Calculated properties

an O vacancy near the interface of SiO2 on Si0.75Ge0.25(001) at the in-plane lattice constant of Si (5.7 Å into the amorphous SiO2 from interface 1, total charge 0, reaction: Si-Si + HCl → Si-Cl + H-Si) was studied in r²SCAN+rVV10 + transition-state theory with a kT/h prefactor (remark: one path at one site in one model; an end point may not be fully relaxed; may include a change elsewhere in the stack; more than one step, with one saddle converged; not checked against measurements), where its log10 of the zero-point-corrected reverse rate per second (at 125 °C) equals -19.2 and its log10 of the zero-point-corrected reverse rate per second (at 400 °C) equals -5.8.
Within HSE06 + transition-state theory with a kT/h prefactor, Si dangling-bond defect of the Si_2O≡Si type near the interface of HfSiO4 on Si(001) (0.7 Å into the Si from interface 1, the upper (001) face of Si against HfSiO4, total charge 0, reaction: Si-H + HCl → Si-Cl + H2) (remark: one path at one site in one model; the products have a lower arrangement; not checked against measurements) is found to have a log10 of the zero-point-corrected reverse rate per second (at 125 °C) of -5.4 and a log10 of the zero-point-corrected reverse rate per second (at 400 °C) of 2.3.